α-cristobalite SiO2(101) with 4.9 single silanols per nm², Sb atom (in BrHOSb; bonded to O and Br, and to O of the surface) of the adsorbed product of the step O-SbBr2* + H2O → O-SbBr(OH)* + HBr (earlier: SbBr3 binds at O-H and loses Br as HBr), coverage 0.61 per nm²
functional: HSE06 ΔSCF on r2SCAN+rVV10 geometries
remark: not checked against measurements; the product may have lower forms; less sure, as electrons probably drifted into a level that the hole pulls down
ΔBE(Sb 3d5/2) vs. gas-phase SbBr3 (reference Sb bonded to 3 Br): -0.14 eV